DFT results

surface of amorphous InGaZnO4, initially bare, with 6.0 HCl per nm² added, recoil ejection of H2O from the surface, center-of-mass impulse on H2O along the outward normal, with its O atom 1.87 Å below the highest atom and 1 O-Ga bond to the substrate, cell area 1.16 nm², T = 0 K / r2SCAN meta-GGA (remark: a learned potential made the glass; on a coarse k-mesh that may miss the band edges) / theoretical band gap of the slab (before the kick) 2.16 eV
bare p(2×2) buckled-dimer (100) surface of silicon modified by adding 5.1 bromine atoms per square nanometer, recoil ejection of Br from the surface, Br recoil perpendicular to and away from the surface, outermost site, 1 Br–Si surface bond, cell area 1.18 nm², 0 K / r2SCAN meta-GGA (remark: on a coarse k-mesh that may miss the band edges) / theoretical band gap of the slab (before the kick) 1.06 eV
Si0.5Ge0.5(100) with OH on each dimer's Si and H on its Ge, alternating sides along the row, recoil ejection of GeH from the surface, GeH launched as a whole along the outward normal, its Ge having 3 bonds to surface Si and lying 2.14 Å below the outermost atom, 1.22 nm² surface cell, T = 0 K / r2SCAN meta-GGA (remark: on a coarse k-mesh that may miss the band edges) / theoretical band gap of the slab (before the kick) 1.52 eV